Computed values

ZnFeP2O7 (P1) was studied in r2SCANh (remark: doubtful: it includes the strain energy of another functional's geometry), where its energy of mixing from Fe2P2O7 and Zn2P2O7 in the C2/m structure equals -41.89 meV/atom.
Within r2SCAN meta-GGA, ordered In₀.₅Ga₀.₂₅Al₀.₂₅Sb₀.₇₅P₀.₂₅ (Cm) is found to have a highest zone-centre vibration of the computed cell of 328.1 cm⁻¹.
Within optB88-vdW, F1 Nb1 O2 (Cc) is found to have a highest zone-centre vibration of the computed cell of 940.6 cm⁻¹.
Within r2SCAN meta-GGA, ordered Ti₀.₅Zr₀.₅B (Amm2) (in the unit cell of TiTaB₂) is found to have a density of states within about 0.2 eV of the Fermi level of 0.614 states/eV per atom, a mean Fermi velocity of 3.533 10⁵ m/s, a Drude plasma energy (mean over directions) of 4.951 eV and a resistivity times mean free path, ρλ (mean over directions) of 9.054 10⁻¹⁶ Ω m².